| Compound | Case | Functional | Remark | Result |
|---|---|---|---|---|
| non-crystalline In–Ga–Zn oxide with [In]:[Ga]:[Zn] = 5:1:6 | Zn atom (bonded to 4 O; 3.01 Å from the defect) at an O vacancy holding one H (charge +1; as H on metal; the missing O was bonded to 2 In and 2 Zn; nearest metals Zn at 1.9 Å, In at 2.0 Å, In at 2.2 Å, Zn at 2.4 Å and Zn at 3.0 Å) | r2SCAN meta-GGA | such values missed their lab check; a learned potential made the glass | nuclear quadrupole coupling constant C_Q of ⁶⁷Zn 14.7 MHz; η_Q 0.76 |
| non-crystalline In–Ga–Zn oxide with [In]:[Ga]:[Zn] = 1:4:1 | Zn atom (bonded to 5 O; 3.83 Å from the defect) at an O vacancy holding two H (charge 0; as two H on metals; the missing O was bonded to 3 Ga; nearest metals Ga at 1.8 Å, Ga at 2.0 Å, Ga at 2.4 Å, Ga at 2.8 Å and Zn at 3.2 Å) | r2SCAN meta-GGA | such values missed their lab check; a learned potential made the glass | nuclear quadrupole coupling constant C_Q of ⁶⁷Zn -8.3 MHz; η_Q 0.22 |
| non-crystalline In–Ga–Zn oxide with [In]:[Ga]:[Zn] = 2:1:1 | Zn atom (bonded to 4 O at 1.89 to 2.07 Å) (the lower in coupling of 2 such), sample 7, generated by quenching, no defect introduced | r2SCAN with semicore states | such values missed their lab check; a learned potential made the glass | nuclear quadrupole coupling constant C_Q of ⁶⁷Zn 24.1 MHz |
| amorphous InGaZnO4 (cooled at 3 K/ps) | Zn atom (bonded to 4 O; 3.31 Å from the defect) at an O vacancy (charge +2; the missing O was bonded to 2 In and 1 Ga; nearest metals In at 2.5 Å, In at 2.6 Å, Ga at 2.6 Å, Ga at 3.2 Å and Zn at 3.2 Å) | LAK on r2SCAN geometries | such values missed their lab check; a learned potential made the glass | nuclear quadrupole coupling constant C_Q of ⁶⁷Zn -22.6 MHz |
| amorphous In-Ga-Zn oxide (In:Ga:Zn = 3:1:2) | Zn atom (bonded to 5 O; 3.64 Å from the defect) at an O vacancy holding one H (charge +1; as H on metal; the missing O was bonded to 4 In; nearest metals In at 2.1 Å, In at 2.3 Å, In at 2.3 Å, In at 2.5 Å and Ga at 3.5 Å) | r2SCAN meta-GGA | such values missed their lab check; a learned potential made the glass | nuclear quadrupole coupling constant C_Q of ⁶⁷Zn 21.1 MHz; η_Q 0.60 |
| amorphous InZnO_x (In/Zn = 1/5) | Zn atom (bonded to 4 O; 3.23 Å from the defect) at an O vacancy holding one H (charge -1; as H on metal; the missing O was bonded to 4 Zn; nearest metals Zn at 1.8 Å, Zn at 1.9 Å, Zn at 2.4 Å, Zn at 2.6 Å and Zn at 3.2 Å) | LAK on r2SCAN geometries | such values missed their lab check; a learned potential made the glass; it may ionize in a larger cell; metals trap two of the electrons, and in HSE06 such forms are almost never as stable as charge +1 | nuclear quadrupole coupling constant C_Q of ⁶⁷Zn 21.1 MHz |
| non-crystalline In–Ga–Zn oxide with [In]:[Ga]:[Zn] = 1:1:2 | Zn atom (bonded to 4 O; 3.29 Å from the defect) at interstitial H (charge +1; as a hydroxyl; nearest metals Ga at 2.4 Å, Zn at 2.6 Å, Zn at 2.8 Å, Ga at 2.8 Å and In at 3.0 Å) | LAK on r2SCAN geometries | such values missed their lab check; a learned potential made the glass | nuclear quadrupole coupling constant C_Q of ⁶⁷Zn 26.4 MHz |
| amorphous InZnO_x (In/Zn = 1/1) | Zn atom (bonded to 4 O; 3.64 Å from the defect) at an O vacancy (charge 0; the missing O was bonded to 2 In and 1 Zn; nearest metals Zn at 1.7 Å, In at 1.7 Å, In at 2.1 Å, In at 3.2 Å and In at 3.4 Å) | LAK on r2SCAN geometries | such values missed their lab check; a learned potential made the glass | nuclear quadrupole coupling constant C_Q of ⁶⁷Zn -16.0 MHz |
| non-crystalline In–Ga–Zn oxide with [In]:[Ga]:[Zn] = 2:1:2 | Zn atom (bonded to 4 O; 3.19 Å from the defect) at an O vacancy holding one H (charge +1; as H on metal; the missing O was bonded to 1 In and 2 Ga; nearest metals Ga at 2.1 Å, Ga at 2.4 Å, In at 2.7 Å, Zn at 3.2 Å and Zn at 3.2 Å) | r2SCAN meta-GGA | such values missed their lab check; a learned potential made the glass | nuclear quadrupole coupling constant C_Q of ⁶⁷Zn -14.9 MHz; η_Q 0.76 |
| amorphous In-Ga-Zn oxide (In:Ga:Zn = 1:1:4) | Zn atom (bonded to 4 O; 3.13 Å from the defect) at interstitial H (charge -1; as H on metal; nearest metals Zn at 1.6 Å, Zn at 2.0 Å, Zn at 2.5 Å, Zn at 2.7 Å and Zn at 3.1 Å) | r2SCAN meta-GGA | such values missed their lab check; a learned potential made the glass; usually not the lowest form at this charge | nuclear quadrupole coupling constant C_Q of ⁶⁷Zn -17.8 MHz; η_Q 0.68 |
| non-crystalline In–Ga–Zn oxide with [In]:[Ga]:[Zn] = 1:3:2 | Zn atom (bonded to 4 O; 3.35 Å from the defect) at an O vacancy (charge +2; the missing O was bonded to 1 In and 2 Ga; nearest metals Ga at 2.2 Å, In at 2.6 Å, Ga at 3.0 Å, Zn at 3.4 Å and In at 3.5 Å) | r2SCAN meta-GGA | such values missed their lab check; a learned potential made the glass; includes a lasting rearrangement of the glass | nuclear quadrupole coupling constant C_Q of ⁶⁷Zn 19.2 MHz; η_Q 0.49 |
| amorphous GaZnO_x (Ga/Zn = 1/1) | Zn atom (bonded to 3 O; to 4 O without the defect; 2.77 Å from the defect) at an O vacancy (charge +2; the missing O was bonded to 2 Ga and 2 Zn; nearest metals Ga at 1.8 Å, Ga at 2.4 Å, Zn at 2.5 Å, Zn at 2.8 Å and Zn at 2.8 Å) | LAK on r2SCAN geometries | such values missed their lab check; a learned potential made the glass; includes a lasting rearrangement of the glass | nuclear quadrupole coupling constant C_Q of ⁶⁷Zn 53.4 MHz |
| amorphous GaZnO_x (Ga/Zn = 2/1) | Zn atom (bonded to 4 O at 1.91 to 2.09 Å), sample 1, generated by quenching, no defect introduced | r2SCAN with semicore states | such values missed their lab check; a learned potential made the glass | nuclear quadrupole coupling constant C_Q of ⁶⁷Zn 27.1 MHz |
| non-crystalline In–Ga–Zn oxide with [In]:[Ga]:[Zn] = 2:1:3 | Zn atom (bonded to 5 O at 1.91 to 2.45 Å), sample 2, generated by quenching, no defect introduced | LAK on r2SCAN geometries | such values missed their lab check; a learned potential made the glass | nuclear quadrupole coupling constant C_Q of ⁶⁷Zn -22.7 MHz |
| non-crystalline In–Ga–Zn oxide with [In]:[Ga]:[Zn] = 1:2:1 | Zn atom (bonded to 4 O at 1.90 to 2.08 Å), sample 1, generated by quenching, no defect introduced | r2SCAN with semicore states | such values missed their lab check; a learned potential made the glass | nuclear quadrupole coupling constant C_Q of ⁶⁷Zn -21.5 MHz |
| amorphous InZnO_x (In/Zn = 1/3) | Zn atom (bonded to 4 O; 3.80 Å from the defect) at interstitial H (charge +1; as a hydroxyl; nearest metals Zn at 2.1 Å, Zn at 2.4 Å, In at 2.6 Å, In at 2.7 Å and Zn at 2.7 Å) | LAK on r2SCAN geometries | such values missed their lab check; a learned potential made the glass; includes a lasting rearrangement of the glass; the sign means little, as η is near 1 | nuclear quadrupole coupling constant C_Q of ⁶⁷Zn -17.0 MHz |
| non-crystalline In–Ga–Zn oxide with [In]:[Ga]:[Zn] = 5:1:3 | Zn atom (bonded to 4 O; 3.66 Å from the defect) at an O vacancy (charge 0; the missing O was bonded to 3 In and 1 Ga; nearest metals In at 2.0 Å, In at 2.1 Å, In at 2.3 Å, Ga at 2.6 Å and In at 3.5 Å) | r2SCAN meta-GGA | such values missed their lab check; a learned potential made the glass; it may ionize in a larger cell | nuclear quadrupole coupling constant C_Q of ⁶⁷Zn -21.9 MHz; η_Q 0.67 |
| amorphous GaZnO_x (Ga/Zn = 1/2) | Zn atom (neighbours O at 1.91, 1.99, 1.99 and 2.03 Å; nearest metal Zn at 2.78 Å; 2.46 Å from the defect) at interstitial H (charge +1; as a hydroxyl; nearest metals Zn at 2.5 Å, Zn at 2.5 Å, Zn at 2.5 Å, Zn at 2.9 Å and Ga at 2.9 Å) | LAK on r2SCAN geometries | such values missed their lab check; a learned potential made the glass | nuclear quadrupole coupling constant C_Q of ⁶⁷Zn -20.0 MHz; η_Q 0.49 |
| amorphous GaZnO_x (Ga/Zn = 1/5) | Zn atom (neighbours O at 1.82, 1.89 and 1.95 Å; nearest metal Ga at 2.66 Å; 2.43 Å from the defect) at an O vacancy (charge +2; the missing O was bonded to 4 Zn; nearest metals Zn at 2.4 Å, Zn at 2.5 Å, Zn at 2.5 Å, Zn at 2.7 Å and Zn at 3.6 Å) | LAK on r2SCAN geometries | such values missed their lab check; a learned potential made the glass | nuclear quadrupole coupling constant C_Q of ⁶⁷Zn 52.9 MHz; η_Q 0.60 |
| amorphous InZnO_x (In/Zn = 1/2) | Zn atom (bonded to 4 O; 3.98 Å from the defect) (the higher in coupling of 2 such) at interstitial H (charge +1; as a hydroxyl; nearest metals Zn at 2.3 Å, In at 2.6 Å, In at 2.8 Å, In at 2.9 Å and Zn at 3.2 Å) | HSE06 on r2SCAN geometries | such values missed their lab check; a learned potential made the glass | nuclear quadrupole coupling constant C_Q of ⁶⁷Zn 32.3 MHz |